Computed values

DFT (r2SCAN) gives Ni3PtGa4 (R3) an elastic tensor component C11 of 250 GPa, an elastic tensor component C12 of 120 GPa, an elastic tensor component C13 of 131 GPa, an elastic tensor component C33 of 255 GPa, an elastic tensor component C44 of 73.4 GPa and an elastic tensor component C14 of 2.4 GPa.

r2SCAN+U gives CsFeMo2O8 (P-3) a me* (DOS) of 7.1 m₀, an effective density of states in the conduction band at 300 K of 4.8e+20 cm⁻³, an energy distance to the next-lowest conduction band with the same spin orientation of 0.06 eV, a hole effective mass of 8.6 m₀, an effective hole mass for density of states calculations of 12 m₀ and an effective DOS Nv (T = 300 K) of 1e+21 cm⁻³.

DFT (r2SCAN) gives TlCuNpS3 (Cmcm) a distance to the convex hull of 0.0 meV per atom, a cohesive energy of 4.43 eV/atom and a density ρ of 6.95 g/cm³.

hybrid DFT (HSE06) gives AgGeSbO5 (C2/c) a calculated Eg (direct) of 2.18 eV, a calculated band gap in the presence of spin-orbit coupling of 2.05 eV and a calculated direct gap Eg,dir with spin-orbit coupling included of 2.12 eV.

DFT (r2SCAN) predicts that Nb3Mo2Ru (Cmmm) has a cell volume per atom of 16.4 Å³/atom.

hybrid DFT (HSE06) gives Ba2Se3 (C2/m) a calculated energy gap of 2.07 eV.

r2SCAN+rVV10 gives Cs5H3Br2 (C2/m) an average electron effective mass of 1.00 m₀.

DFT (r2SCAN) predicts that TlZr2TaO8 (Cmmm) has a distance to the convex hull of 59 meV per atom, a cohesive energy of 6.57 eV/atom, a density ρ of 7.46 g/cm³ and a DFT+SOC formation energy of -2.880 eV/atom.

r2SCAN+rVV10 predicts that Cs4VS4 (P4_2/nmc) has a Cs 5p PDOS per atom integrated over occupied states of 6.0, a VBM-referenced center of mass of the occupied Cs 5p partial DOS of -9.50 eV, a V 3d PDOS per atom integrated over occupied states of 3.7, a VBM-referenced center of mass of the occupied V 3d partial DOS of -2.96 eV, a S 3p PDOS per atom integrated over occupied states of 5.0 and a VBM-referenced center of mass of the occupied S 3p partial DOS of -2.76 eV.

DFT (r2SCAN) predicts that La7Rh17P12 (C2/m) has a density of electronic states at εF of 0.40 per eV per atom.

r2SCAN + spin-orbit coupling gives TiGeSe3 (Pnma) a spin splitting ΔEVB of 0.00 meV, a valence-band spin-splitting coefficient α of 0.00 eV Å, a conduction band spin-splitting energy of 0.00 meV and a k-linear conduction-band spin-splitting coefficient of 0.00 eV Å.

DFT (r2SCAN) gives AlSnSbO6 (P-31c) a formation energy of -2.12 eV/atom.